Simulation summary

GGA-PBEsol predicts that rutile TiO$_{2}$ codoped with 1 Bi_Ti and 1 F_O per 16 f.u. (lowest arrangement found, stress-free, space group P1, the ideal rutile cell's axes a ≤ b) (remark: the same calculation in PBEsol on the r2SCAN+rVV10 structure missed its lab check; the rutile cell can't hold a distortion that may lower it) has an aa component of the electronic dielectric tensor of 6.82, an ε$_{∞}$ along b of 6.80 and a clamped-ion dielectric constant in the c direction of 8.28.
GGA-PBEsol predicts that In/Nb-substituted BaZrO$_{3}$ in the perovskite structure (1 Zr-site In and 1 Zr-site Nb per 8 f.u.) (lowest arrangement found, stress-free, space group P-1, pseudocubic axes a ≤ b ≤ c) (remark: the same calculation in PBEsol on the r2SCAN+rVV10 structure missed its lab check; its symmetry isn't settled) has an aa component of the electronic dielectric tensor of 4.97, an ε$_{∞}$ along b of 4.95 and a clamped-ion dielectric constant in the c direction of 5.00.
GGA-PBEsol gives anatase TiO2 with 3 Sb for Ti and 1 Li for Ti in 16 formula units (lowest arrangement found, stress-free, space group C2, the ideal anatase cell's axes a ≤ b) (remark: the same calculation in PBEsol on the r2SCAN+rVV10 structure missed its lab check) an aa component of the electronic dielectric tensor of 5.77, an ε$_{∞}$ along b of 5.77 and a clamped-ion dielectric constant in the c direction of 5.55.
GGA-PBEsol predicts that the Ruddlesden-Popper phase Sr$_{5}$Ti$_{4}$O$_{13}$ with 2 Sn substituted for Ti in a cell of 2 formula units (lowest arrangement found, stress-free, space group Cc, the ideal Ruddlesden-Popper cell's axes a ≤ b) (remark: the same calculation in PBEsol on the r2SCAN+rVV10 structure missed its lab check) has an aa component of the electronic dielectric tensor of 5.32, an ε$_{∞}$ along b of 5.32 and a clamped-ion dielectric constant in the c direction of 5.16.
PBEsol on r2SCAN+rVV10 geometries gives a coherent periodic TiO$_{2}$/SiO$_{2}$ multilayer in the anatase structure with (100)-oriented layers (3 and 1 cation planes in turn, stress-free, space group Pmma, the ideal anatase cell's axes) (remark: this method missed its lab check) an aa component of the electronic dielectric tensor of 5.94, an ε$_{∞}$ along b of 6.14 and a clamped-ion dielectric constant in the c direction of 5.64.
LDA predicts that (In, Mo) co-doped anatase TiO$_{2}$ (2 In_Ti + 1 Mo_Ti in 16 f.u.) (lowest arrangement found, stress-free, space group P-4m2, the ideal anatase cell's axes a ≤ b) (remark: the same calculation in PBEsol on the r2SCAN+rVV10 structure missed its lab check) has an aa component of the electronic dielectric tensor of 6.51, an ε$_{∞}$ along b of 6.51 and a clamped-ion dielectric constant in the c direction of 5.96.